Compound	Symmetry	Case	Method	Magnetic moment of O [μB]
Co	Fm3̄m, No. 225	atomic O_ads on the (111) face, unreconstructed, with the B step (close-packed, with a triangular microfacet), on the vicinal (332) surface with terraces 11.3 Å wide, one O per 7.3 Å of step, with O at the step, in an fcc hollow, bonded to 2 Co of the step's edge and 1 Co of the terrace	r2SCAN+rVV10 on rescaled PBEsol geometries	0.2